DFT results

Compound  Symmetry  Case  Method  Result
KAgCu2Cl4  I222  -  r²SCAN+rVV10  density 3.70 g/cm³; energy above competing phases 33 meV/atom; cohesive energy 3.23 eV/atom
V5F12  P312  -  r²SCAN+U  largest atomic moment 2.23 μB; magnetisation 0.40 T; size of the spin polarisation at Fermi level 100 %; lead of parallel spins over the best other order -35.7 meV per magnetic atom
Li2FeO4  I-42d  -  r²SCAN+U  largest atomic moment 1.42 μB; magnetisation 0.00 T; lead of parallel spins over the best other order -14 meV per magnetic atom
BiCoO3  Pcca  -  r2SCAN meta-GGA  formation energy -1.20 eV per atom
Cu2ZnGa2S5  C2  -  r2SCAN meta-GGA  magnetic moment 0.00 μB per atom
Na2GeO3  Cmc21  -  r2SCAN meta-GGA  formation energy -1.95 eV per atom
SiH2Te  P21/c  -  r²SCAN+D4  volume 19.3 Å³ per atom
LiHS·H2O  Pmn21  -  optB86b-vdW  formation energy -0.90 eV per atom
CrTiO3  Cc  transition: Curie  r²SCAN disordered spins, mean field  mean-field Curie temperature from disordered spins 891 K
EuAu2Al2  I4/mmm  -  r2SCAN meta-GGA  magnetic moment 0.00 μB per atom
Cu2Ge2Te3  R-3m  -  HSE06 hybrid DFT  calculated band gap 0.80 eV
HfMoO4(TeO3)  P3m1  -  r2SCAN meta-GGA  volume 14.8 Å³ per atom